DFT results

Task: estimate the LAK on r2SCAN geometries result for a Ga atom (bonded to 4 O; 3.94 Å from the defect) at an O vacancy holding one H (charge +1; as H on metal; the missing O was bonded to 1 Ga and 2 Zn; nearest metals Ga at 1.8 Å, Zn at 2.1 Å, Zn at 2.8 Å, In at 3.1 Å and Ga at 3.7 Å) in low-density non-crystalline InGaZnO4 (mass density 4.75 g/cm³) (remark: such values missed their lab check; a learned potential made the glass; the sign means little, as η is near 1).
Answer: quadrupole interaction constant C_Q of the ⁷¹Ga nucleus 10.5 MHz

Q: What does r²SCAN give for a Ga atom (with a share of the trapped electrons; neighbours O at 1.89, 1.95 and 1.96 Å; nearest metal Ga at 2.42 Å; 3.6 Å from the defect) at interstitial H (charge -1; as a hydroxyl; nearest metals Ga at 2.6 Å, Ga at 2.6 Å, Ga at 2.8 Å, Ga at 2.9 Å and Ga at 3.1 Å) in amorphous Ga2O3 (remark: such values missed their lab check; a learned potential made the glass; metals trap two of the electrons, and in HSE06 such forms are almost never as stable as charge +1; includes a lasting rearrangement of the glass)?
A: The quadrupole interaction constant C_Q of the ⁷¹Ga nucleus is -26.3 MHz and the electric field gradient asymmetry parameter is 0.38.